First-principles data

surface reaction Ir(CH2CHCH2)3_ads → Ir(CH2CHCH2)2(CH2CHCH)_ads + H_ads on Ir(111) with 3.1 × 10¹⁴ cm⁻² of preadsorbed CH2CHCH2, 1.61 nm² cell
functional: rev-vdW-DF2
remark: this method missed its lab check on clean surfaces' barriers; the barrier may be far too high, as the path may not begin at the reactant's lowest pose; the clean surface was searched harder than the layer; it binds differently on the clean surface
difference in gas-referenced transition-state energy between the covered and clean surfaces (covered − clean): 0.78 eV

reaction Ru(Me-amd)2(CO)2* → Ru(Me-amd)(CO)2* + Me-amd* on Ru(10-15) precovered with 11.8 H per nm², 1.69 nm² cell, Me-amd: N,N'-dimethylacetamidinate
functional: r2SCAN+rVV10//rev-vdW-DF2
remark: the same calculation in rev-vdW-DF2 missed its lab check on clean surfaces' barriers; the barrier may be far too high, as the path may not begin at the reactant's lowest pose; the saddle has no imaginary mode on a rigid slab; it binds differently on the clean surface
difference in gas-referenced transition-state energy between the covered and clean surfaces (covered − clean): 1.88 eV

reaction Rh(MeCp)(chd)* + O* → Rh(cyclo[C(CH2)CHCHCHCH])(chd)* + OH* on Rh(111) precovered with 7.6 O per nm², 1.57 nm² cell, chd: 1,3-cyclohexadiene
functional: RPBE//rev-vdW-DF2
remark: the layer has a lower arrangement that the search missed; the layer rearranges into a higher form than its reference, and a lower one may exist; the search may have missed a lower arrangement of the layer; it binds differently on the clean surface; the clean surface's cell may differ in width
difference in gas-referenced transition-state energy between the covered and clean surfaces (covered − clean): 0.83 eV

reaction MoHCp(CO)3* → MoHCp(CO)2* + CO* on Mo(110) precovered with 1.7 (Cp) per nm², 1.75 nm² cell
functional: optB88-vdW//rev-vdW-DF2
remark: the same calculation in rev-vdW-DF2 missed its lab check on clean surfaces' barriers; an earlier saddle may be higher; the clean surface's value is doubtful
difference in gas-referenced transition-state energy between the covered and clean surfaces (covered − clean): -0.08 eV

dissociation of adsorbed SiH3Cl into adsorbed SiH2Cl and H on F-covered, Si-terminated tetragonal MoSi2(112) (16.9 F nm⁻²), 1.24 nm² cell
functional: RPBE//rev-vdW-DF2
remark: the layer has a lower arrangement that the search missed; the surface itself rearranges; the layer rearranges into a higher form than its reference, and a lower one may exist; may include a further rebuilding of the surface; it binds differently on the clean surface
difference in gas-referenced transition-state energy between the covered and clean surfaces (covered − clean): 2.19 eV

reaction SiH3N(CH3)2* → N(CH3)2* + SiH3* on Si-terminated CoSi2(111) precovered with 3.4 acac per nm², 1.49 nm² cell, acac: acetylacetonate
functional: RPBE//rev-vdW-DF2
remark: the layer has a lower arrangement that the search missed; the surface itself rearranges; counts from the reactant's rearranged layer; the top may be too high, as its layer is in a higher form than the reactant's; it binds differently on the clean surface; the clean surface's cell may differ in width; the clean surface's value is doubtful
difference in gas-referenced transition-state energy between the covered and clean surfaces (covered − clean): 3.14 eV

the reaction Ti(CH3)Cl3* → Ti(CH3)Cl2* + Cl* on Si-terminated C54-TiSi2(111) precovered with 8.8 CH3 per nm², 1.36 nm² cell
functional: r2SCAN+rVV10//rev-vdW-DF2
remark: the same calculation in rev-vdW-DF2 missed its lab check on clean surfaces' barriers; the barrier may be too high, as the path starts above the reactants' lowest state; the surface itself rearranges; the layer rearranges into a higher form than its reference, and a lower one may exist; may include a further rebuilding of the surface; it binds differently on the clean surface
difference in gas-referenced transition-state energy between the covered and clean surfaces (covered − clean): 1.84 eV

reaction Cu(P(CH3)3)(acac)* → Cu(P(CH3)3)* + acac* on Al-terminated θ-CuAl2(001) precovered with 5.5 CH3 per nm², 1.83 nm² cell, acac: acetylacetonate
functional: optB88-vdW//rev-vdW-DF2
remark: the same calculation in rev-vdW-DF2 missed its lab check on clean surfaces' barriers; the surface itself rearranges; the layer rearranges into a higher form than its reference, and a lower one may exist; only an estimate, as no saddle converged; the clean surface's value is doubtful
difference in gas-referenced transition-state energy between the covered and clean surfaces (covered − clean): 0.67 eV